First-principles data

When AgCu2BiF8 [I-4] (-3.6% uniaxial strain along [110]) is calculated with DFT-r2SCAN, the energy difference ΔE with respect to the unstrained lattice is 5.459 meV per atom.
We ran DFT-r2SCAN on Ni₃C [P6₃22] and found that its elastic stiffness coefficient c33 is 320.2 GPa, its elastic stiffness coefficient c44 is 102.1 GPa, its Poisson's ratio (Hill) is 0.344, its polycrystalline longitudinal sound velocity is 6.457 km/s, its transverse sound velocity vt of the polycrystalline aggregate is 3.152 km/s and its θD^el is 496.9 K.